crystal & system & functional & remark & result \\
\hline
diamond cubic silicon & substitutional cadmium dopant, most stable configuration of each charge state & hybrid DFT (HSE06) & - & ΔE_form at ε_vol = -1.5% (hydrostatic), q = -2, EF at VBM 90 meV; ΔE_form at ε_vol = +1.5% (hydrostatic), q = -2, EF at VBM -91 meV; change in defect formation energy at -2% biaxial strain in the (001) plane, most favorable orientation, charge state -2, Fermi level at the VBM -54 meV; change in defect formation energy at +2% biaxial strain in the (001) plane, most favorable orientation, charge state -2, Fermi level at the VBM -502 meV; formation energy at -1% strain under [110] uniaxial stress relative to the unstrained crystal, charge state -2, energetically most favourable orientation, Fermi level at the valence band maximum -114 meV; formation energy at +1% strain under [110] uniaxial stress relative to the unstrained crystal, charge state -2, energetically most favourable orientation, Fermi level at the valence band maximum -116 meV \\
4H-silicon carbide & nitrogen-fluorine pair (N(C)–F(C)), most stable configuration of each charge state & hybrid DFT (HSE06) & the pair may not be bound; not checked against measurements & ΔE_form at ε_vol = -1.5% (hydrostatic), q = +2, EF at VBM 33 meV; ΔE_form at ε_vol = +1.5% (hydrostatic), q = +2, EF at VBM -36 meV; ΔE_form (-2% biaxial strain, (001) plane, q = +2, EF at VBM) 40 meV; ΔE_form (+2% biaxial strain, (001) plane, q = +2, EF at VBM) 139 meV; formation energy at -1% strain under [100] uniaxial stress relative to the unstrained crystal, charge state +2, energetically most favourable orientation, Fermi level at the valence band maximum -5 meV; formation energy at +1% strain under [100] uniaxial stress relative to the unstrained crystal, charge state +2, energetically most favourable orientation, Fermi level at the valence band maximum 3 meV \\
monoclinic hafnium oxide & copper-nitrogen pair (Cu(i)–N(O)), most stable configuration of each charge state & hybrid DFT (HSE06) & not checked against measurements & ΔEf (q = 0) at a hydrostatic volume change ΔV/V0 = -1.5% 151 meV; ΔEf (q = 0) at a hydrostatic volume change ΔV/V0 = +1.5% -141 meV; change in defect formation energy at -2% biaxial strain in the (001) plane for charge state 0 289 meV; change in defect formation energy at +2% biaxial strain in the (001) plane for charge state 0 -254 meV; ΔEf (q = 0) at -1% strain under uniaxial stress along [100] 53 meV; ΔEf (q = 0) at +1% strain under uniaxial stress along [100] -48 meV \\